DFT results

Formula & Space group & Functional & Remark & Result \\
\hline
ordered Ga0.5Al0.5Sb & P-4m2 & r2SCAN+rVV10 and r2SCAN & signs depend on the cell's orientation & piezoelectric strain coefficient (d15) 3.6 pC/N; piezoelectric strain coefficient (d31) 1.7 pC/N \\
Zn2Si2As3P & C2 & r2SCAN & signs depend on the cell's orientation & piezoelectric strain coefficient (d34) 0.9 pC/N; piezoelectric strain coefficient (d36) 0.3 pC/N \\
MgZnCo4S8 & F-43m & r2SCAN & signs depend on the cell's orientation & piezoelectric strain coefficient (d14) -2.6 pC/N \\
Sr2GeSe4 & P21 & r2SCAN+rVV10 and r2SCAN & signs depend on the cell's orientation & piezoelectric strain coefficient (d14) 0.0 pC/N; piezoelectric strain coefficient (d16) 3.6 pC/N; piezoelectric strain coefficient (d21) -3.8 pC/N; piezoelectric strain coefficient (d22) 18.0 pC/N; piezoelectric strain coefficient (d23) -3.9 pC/N; piezoelectric strain coefficient (d25) -3.2 pC/N \\
Hg2CdS3 & Cmc21 & r2SCAN+rVV10 and r2SCAN & signs depend on the cell's orientation & piezoelectric strain coefficient (d15) 27.0 pC/N; piezoelectric strain coefficient (d24) 26.3 pC/N; piezoelectric strain coefficient (d31) 8.6 pC/N; piezoelectric strain coefficient (d32) 9.1 pC/N; piezoelectric strain coefficient (d33) -16.4 pC/N \\
half-Heusler FeZrTe & - & r2SCAN & signs depend on the cell's orientation & piezoelectric strain coefficient (d14) 8.4 pC/N \\
ZnAlON & Pca21 & r2SCAN & signs depend on the cell's orientation & piezoelectric strain coefficient (d15) 10.8 pC/N; piezoelectric strain coefficient (d24) 4.3 pC/N; piezoelectric strain coefficient (d31) 3.3 pC/N; piezoelectric strain coefficient (d32) 0.0 pC/N; piezoelectric strain coefficient (d33) -5.0 pC/N \\
SrAg2GeSeS3 & P1 & r2SCAN & signs depend on the cell's orientation & piezoelectric strain coefficient (d11) -3.5 pC/N; piezoelectric strain coefficient (d12) 4.0 pC/N; piezoelectric strain coefficient (d13) 1.7 pC/N; piezoelectric strain coefficient (d14) 4.8 pC/N; piezoelectric strain coefficient (d15) -1.1 pC/N; piezoelectric strain coefficient (d16) -3.0 pC/N \\
SrScSi4N7 & P63mc & r2SCAN & signs depend on the cell's orientation & piezoelectric strain coefficient (d15) 0.0 pC/N; piezoelectric strain coefficient (d31) -0.4 pC/N; piezoelectric strain coefficient (d33) 0.6 pC/N \\
lithium metagermanate & Cmc21 & r2SCAN & signs depend on the cell's orientation & piezoelectric strain coefficient (d15) -3.4 pC/N; piezoelectric strain coefficient (d24) -4.0 pC/N; piezoelectric strain coefficient (d31) -4.1 pC/N; piezoelectric strain coefficient (d32) -5.7 pC/N; piezoelectric strain coefficient (d33) 11.1 pC/N \\
lithium zinc thiophosphate & I-4 & r2SCAN & signs depend on the cell's orientation & piezoelectric strain coefficient (d14) -0.7 pC/N; piezoelectric strain coefficient (d15) -1.1 pC/N; piezoelectric strain coefficient (d31) -1.7 pC/N; piezoelectric strain coefficient (d36) -14.4 pC/N \\
WMo3Se4S4 & P3m1 & r2SCAN+rVV10 and r2SCAN & signs depend on the cell's orientation & piezoelectric strain coefficient (d15) 0.0 pC/N; piezoelectric strain coefficient (d22) 0.3 pC/N; piezoelectric strain coefficient (d31) 0.0 pC/N; piezoelectric strain coefficient (d33) -0.1 pC/N \\
Zn4MnS5 & P3m1 & r2SCAN and HSE06 & signs depend on the cell's orientation & piezoelectric strain coefficient (d15) -4.7 pC/N; piezoelectric strain coefficient (d22) -0.3 pC/N; piezoelectric strain coefficient (d31) -1.3 pC/N; piezoelectric strain coefficient (d33) 2.1 pC/N \\
BaMgTe2O7 & Ama2 & r2SCAN & signs depend on the cell's orientation & piezoelectric strain coefficient (d15) 3.3 pC/N; piezoelectric strain coefficient (d24) -4.3 pC/N; piezoelectric strain coefficient (d31) -1.9 pC/N; piezoelectric strain coefficient (d32) -0.8 pC/N; piezoelectric strain coefficient (d33) 4.1 pC/N \\
ZrSeS & P3m1 & r2SCAN+rVV10 and r2SCAN & signs depend on the cell's orientation & piezoelectric strain coefficient (d15) -5.4 pC/N; piezoelectric strain coefficient (d22) -2.5 pC/N; piezoelectric strain coefficient (d31) -0.4 pC/N; piezoelectric strain coefficient (d33) 0.0 pC/N \\
ZnInGaTe2Se2 & P1 & r2SCAN+rVV10 and r2SCAN & signs depend on the cell's orientation & piezoelectric strain coefficient (d11) -1.5 pC/N; piezoelectric strain coefficient (d12) 0.7 pC/N; piezoelectric strain coefficient (d13) 0.2 pC/N; piezoelectric strain coefficient (d14) 3.6 pC/N; piezoelectric strain coefficient (d15) -1.9 pC/N; piezoelectric strain coefficient (d16) 0.5 pC/N \\
Cu3TaSe3S & R3m & r2SCAN & signs depend on the cell's orientation & piezoelectric strain coefficient (d15) 3.1 pC/N; piezoelectric strain coefficient (d22) 1.9 pC/N; piezoelectric strain coefficient (d31) 1.6 pC/N; piezoelectric strain coefficient (d33) -3.8 pC/N \\
TiRuTe & F-43m & r2SCAN & signs depend on the cell's orientation & piezoelectric strain coefficient (d14) -26.3 pC/N \\
CuAl3P2Se2 & P-4m2 & r2SCAN & signs depend on the cell's orientation & piezoelectric strain coefficient (d15) 0.3 pC/N; piezoelectric strain coefficient (d31) 0.4 pC/N \\
In3AsP2 & Cc & r2SCAN+rVV10 and r2SCAN & signs depend on the cell's orientation & piezoelectric strain coefficient (d11) 0.0 pC/N; piezoelectric strain coefficient (d12) 0.0 pC/N; piezoelectric strain coefficient (d13) 0.0 pC/N; piezoelectric strain coefficient (d15) 0.0 pC/N; piezoelectric strain coefficient (d24) 0.2 pC/N; piezoelectric strain coefficient (d26) 0.0 pC/N \\
ZnBeTe2 & R3m & r2SCAN+rVV10 and r2SCAN & signs depend on the cell's orientation & piezoelectric strain coefficient (d15) 2.1 pC/N; piezoelectric strain coefficient (d22) 1.4 pC/N; piezoelectric strain coefficient (d31) 0.6 pC/N; piezoelectric strain coefficient (d33) -1.3 pC/N \\
Ca2ZnSi2O7 & P-421m & r2SCAN & signs depend on the cell's orientation & piezoelectric strain coefficient (d14) 5.4 pC/N; piezoelectric strain coefficient (d36) -1.9 pC/N \\
LaAuSn & F-43m & r2SCAN & signs depend on the cell's orientation & piezoelectric strain coefficient (d14) 13.1 pC/N \\
Cu2ZnSiTeSe3 & Cm & r2SCAN & signs depend on the cell's orientation & piezoelectric strain coefficient (d31) -0.8 pC/N; piezoelectric strain coefficient (d32) 0.3 pC/N; piezoelectric strain coefficient (d33) 0.6 pC/N; piezoelectric strain coefficient (d35) -0.3 pC/N \\
Cs2Ba2(CO3)3 & I213 & r2SCAN & signs depend on the cell's orientation & piezoelectric strain coefficient (d14) 1.3 pC/N \\
LaYCu2O2S2 & P4mm & r2SCAN & signs depend on the cell's orientation & piezoelectric strain coefficient (d15) -47.8 pC/N; piezoelectric strain coefficient (d31) -2.1 pC/N; piezoelectric strain coefficient (d33) 2.0 pC/N \\
Cd3Te2Se & Cc & r2SCAN+rVV10 and r2SCAN & signs depend on the cell's orientation & piezoelectric strain coefficient (d31) 1.9 pC/N; piezoelectric strain coefficient (d32) 1.8 pC/N; piezoelectric strain coefficient (d33) -3.7 pC/N; piezoelectric strain coefficient (d35) 0.1 pC/N \\
ordered AlAs0.5P0.5 & P-4m2 & r2SCAN & signs depend on the cell's orientation & piezoelectric strain coefficient (d15) -0.6 pC/N; piezoelectric strain coefficient (d31) -0.3 pC/N \\
ordered Cd0.75Zn0.25Se & P-43m & r2SCAN+rVV10 and r2SCAN & signs depend on the cell's orientation & piezoelectric strain coefficient (d14) 7.5 pC/N \\
Ag4TiTe4 & I-42m & r2SCAN+rVV10 and r2SCAN & signs depend on the cell's orientation & piezoelectric strain coefficient (d14) -19.7 pC/N; piezoelectric strain coefficient (d36) -5.0 pC/N \\
SrLaMgRuO6 & Pc & r2SCAN and HSE06 & signs depend on the cell's orientation & piezoelectric strain coefficient (d11) -0.9 pC/N; piezoelectric strain coefficient (d12) 0.0 pC/N; piezoelectric strain coefficient (d13) 0.3 pC/N; piezoelectric strain coefficient (d15) -2.8 pC/N; piezoelectric strain coefficient (d24) 2.0 pC/N; piezoelectric strain coefficient (d26) -1.0 pC/N \\
TbAgTe2 & P-421m & r2SCAN+rVV10 and r2SCAN & signs depend on the cell's orientation & piezoelectric strain coefficient (d14) -4.0 pC/N; piezoelectric strain coefficient (d36) -16.1 pC/N \\